Calculated properties

1. MnW<sub>5</sub> [Cmmm, no. 65], no spin: GGA-PBEsol DOS within ~0.4 eV of E<sub>F</sub> 0.910 states/eV per atom
2. Lu<sub>6</sub>AsS<sub>4</sub> [Cmcm, no. 63]: r²SCAN DOS within ~0.4 eV of E<sub>F</sub> 0.473 states/eV per atom, isotropic shear modulus μ (Hill approximation) 46.78 GPa, VRH Young's modulus 120.7 GPa, VRH Poisson's ratio 0.290, longitudinal sound velocity v<sub>l</sub> (polycrystalline) 4.145 km/s, v<sub>t</sub> (polycrystal) 2.254 km/s
3. HfV<sub>2</sub>Ta<sub>6</sub>C<sub>6</sub> [Immm, no. 71]: OFR2 DOS within ~0.4 eV of E<sub>F</sub> 0.463 states/eV per atom
4. Mg<sub>2</sub>MnGa<sub>3</sub> [R-3m, no. 166]: BEEF-vdW DOS within ~0.4 eV of E<sub>F</sub> 0.390 states/eV per atom, largest on-site spin moment 2.383 μB
5. W<sub>2</sub>V<sub>2</sub>S<sub>5</sub>Te<sub>3</sub> [Pm, no. 6]: rev-vdW-DF2 DOS within ~0.4 eV of E<sub>F</sub> 0.576 states/eV per atom
6. HfMn<sub>2</sub>Ni<sub>9</sub> [P4/mmm, no. 123], +1.5% uniaxial strain along [100]: r²SCAN DOS within ~0.4 eV of E<sub>F</sub> 0.596 states/eV per atom, DOS spin polarization near E<sub>F</sub> -27.02 %, largest on-site spin moment 3.706 μB, E<sub>strained</sub> − E<sub>unstrained</sub> 1.287 meV atom⁻¹, uniaxial stress (tension positive) 2.373 GPa
7. In<sub>8</sub>Ge<sub>3</sub> [C2/m, no. 12]: GGA-PBEsol (remark: doubtful) DOS within ~0.4 eV of E<sub>F</sub> 0.427 states/eV per atom
8. C<sub>20</sub>H<sub>20</sub>F<sub>6</sub>O<sub>4</sub>PS<sub>12</sub> [P-1, no. 2], at 6 GPa: r²SCAN+D3(BJ) DOS within ~0.4 eV of E<sub>F</sub> 0.053 states/eV per atom
9. C₁₂H₈AgN₅S₃ [C2, monoclinic]: vdW-DF DOS within ~0.4 eV of E<sub>F</sub> 0.083 states/eV per atom
10. Au<sub>5</sub>CoCu<sub>4</sub>Bi<sub>2</sub> [Cm, no. 8]: GGA-PBEsol (remark: not the ground state) DOS within ~0.4 eV of E<sub>F</sub> 0.580 states/eV per atom, DOS spin polarization near E<sub>F</sub> -43.69 %, largest on-site spin moment 1.540 μB
11. Fe<sub>3</sub>Pt<sub>2</sub>PdNi<sub>6</sub> [Pmm2, no. 25]: DFT-LDA DOS within ~0.4 eV of E<sub>F</sub> 1.037 states/eV per atom, DOS spin polarization near E<sub>F</sub> -54.32 %, largest on-site spin moment 2.917 μB
12. In<sub>5</sub>Ga<sub>2</sub>As<sub>2</sub>Sb<sub>5</sub> [R3m, no. 160], at 3 GPa: GGA-PBEsol DOS within ~0.4 eV of E<sub>F</sub> 0.058 states/eV per atom
13. Mg<sub>2</sub>Al [Pnma, no. 62]: r²SCAN DOS within ~0.4 eV of E<sub>F</sub> 0.360 states/eV per atom, total-energy difference E − E_C2/c 11.25 meV atom⁻¹
14. CoRh<sub>3</sub>Bi<sub>4</sub>P<sub>4</sub> [P1, no. 1]: GGA-PBEsol DOS within ~0.4 eV of E<sub>F</sub> 0.253 states/eV per atom
15. HT-TiPtGe [Pnma, no. 62], +3% shear strain between [001] and [100]: DFT-LDA (remark: doubtful: the average over energy may be far from the value at the Fermi level itself, and can even change the other way) DOS within ~0.4 eV of E<sub>F</sub> 0.486 states/eV per atom
16. AgFe<sub>2</sub>SbTe<sub>4</sub> [Aem2, no. 39], -2.4% biaxial strain in the (001) plane: GGA-PBEsol DOS within ~0.4 eV of E<sub>F</sub> 0.779 states/eV per atom, DOS spin polarization near E<sub>F</sub> 2.08 %, largest on-site spin moment 2.654 μB, E<sub>strained</sub> − E<sub>unstrained</sub> 3.969 meV atom⁻¹, average of the two in-plane principal stresses (tension taken as positive) -0.926 GPa
17. CoRuAg16 [C2/m]: HSE12s DOS within ~0.4 eV of E<sub>F</sub> 0.256 states/eV per atom, DOS spin polarization near E<sub>F</sub> -9.85 %, largest on-site spin moment 2.042 μB
18. V4Se7S [P3m1], no spin: optB88-vdW DOS within ~0.4 eV of E<sub>F</sub> 0.685 states/eV per atom
19. Fe<sub>3</sub>PbTe<sub>2</sub> [P6<sub>3</sub>/mmc, no. 194]: optB88-vdW DOS within ~0.4 eV of E<sub>F</sub> 0.841 states/eV per atom, DOS spin polarization near E<sub>F</sub> -22.30 %, largest on-site spin moment 2.646 μB
20. NbMo<sub>3</sub>Se<sub>5</sub>Te<sub>3</sub> [P3m1, no. 156]: GGA-PBEsol DOS within ~0.4 eV of E<sub>F</sub> 0.262 states/eV per atom, largest on-site spin moment 0.000 μB
21. FePt<sub>3</sub> [I4/mmm, no. 139]: BEEF-vdW (remark: not the ground state) DOS within ~0.4 eV of E<sub>F</sub> 1.194 states/eV per atom, largest on-site spin moment 3.216 μB, magneto-crystalline anisotropy energy per atom (positive values indicate an easy axis) 0.071 meV atom⁻¹, E<sub>MCA</sub>/V (easy axis positive) 0.746 MJ/m³, local orbital moment on the most magnetic species 0.098 μB [measured: FePt3 (Cu3Au type, Pm-3m): ordered moment = 3.3 μB (for Fe, 0 K, saturation moment); FePt3 (chemically disordered, Fm-3m): magnetic anisotropy constant = 0.006 MJ/m³ (film, uniaxial Ku, disordered by ion irradiation)]
22. PtNiAl<sub>2</sub> [Fm-3m, no. 225]: vdW-DF2 DOS within ~0.4 eV of E<sub>F</sub> 0.392 states/eV per atom
23. SnMo<sub>2</sub>Se<sub>8</sub> [P-3m1, no. 164]: DFT-LDA DOS within ~0.4 eV of E<sub>F</sub> 0.534 states/eV per atom
24. WSn<sub>2</sub>S<sub>4</sub>Se<sub>2</sub> [P1, no. 1], Cm order: rVV10 DOS within ~0.4 eV of E<sub>F</sub> 0.343 states/eV per atom, energy relative to the C2/m ordering -24.47 meV atom⁻¹